{"formula": "F at a subsurface interstitial site of Pd(111)", "case": "1.7 fluorine atoms per nm², in the most stable of the sites lying 2.15 to 4.3 Å under the surface", "xc": "r2SCAN+rVV10 on rescaled rev-vdW-DF2 geometries", "remark": "the same calculation in rev-vdW-DF2 missed its lab check on pure metals; a host atom moved far off its site", "ΔE_abs(F) vs. HF(g) − ½ H2(g) (< 0 exothermic) [eV]": 3.21, "ΔE vs. F(ads) [eV]": 2.95}
{"formula": "O occupying an interstitial site under the Ni-terminated (100) surface of delta-Ni2Si", "case": "b<a<c axes, O at 1.9 atoms per nm², lowest-energy site in the 2.15–4.3 Å depth range", "xc": "rev-vdW-DF2", "remark": "this method missed its lab check on pure metals; the clean slab may be magnetic", "energy of absorption of oxygen with respect to gaseous H2O minus H2 (negative when exothermic) [eV]": 2.30}